DFT results

According to GGA-PBE, Ti2TaVSi8 (space group C222) has a density of states within about 0.4 eV of the Fermi level of 0.329 states/eV per atom.

According to DFT-LDA, CoNi₃Si₈ (space group Pmmm) (remark: doubtful) has a density of states within about 0.4 eV of the Fermi level of 0.198 states/eV per atom.